| Compound | Symmetry | Functional | Remark | Result |
|---|---|---|---|---|
| RuZn3O4 | I4/mmm, no. 139 | r²SCAN | - | ρ 7.56 g/cm^3; E_compound − E_competing phases 321 meV/atom; cohesive energy 3.89 eV/atom |
| Rh2FeHf | Fm-3m, no. 225 | r²SCAN | the magnetic order is undecided | maximum local moment m_max 3.39 Bohr magnetons; μ0M 0.76 T; absolute spin polarisation at the Fermi level 71 %; E(lowest non-FM order) − E(FM) 2 meV per magnetic atom |